{"compound": "gaseous Y(NEtMe)2(OH)", "system": "name: bis(ethylmethylamido)(hydroxo)yttrium", "method": "ωB97X-D3(BJ)", "stockholder (Hirshfeld) charge on Y [e]": 0.82, "Hirshfeld charge on each ethylmethylamido ligand [e]": -0.24, "Hirshfeld partial charge of the OH fragment [e]": -0.33}
{"compound": "gaseous YCl3(NMe3)", "system": "name: trichloro(trimethylamine)yttrium", "method": "ωB97X-D3(BJ)", "stockholder (Hirshfeld) charge on Y [e]": 0.62, "Hirshfeld charge on each Cl atom [e]": -0.32, "Hirshfeld charge on the NMe3 ligand [e]": 0.34}